Simulation summary

Q: What does r2SCAN+D3(BJ) give for a 2D slab of gallium monosulfide (P$\bar{6}$m2, #187) (2L)?
A: The directionally averaged hole effective mass (harmonic mean) is 4.846 mₑ.

Task: estimate the PBE+D3(BJ) result for ordered MoS$_{1.5}$Se$_{0.5}$ (C2/m, #12).
Answer: directionally averaged hole effective mass (harmonic mean) 0.784 mₑ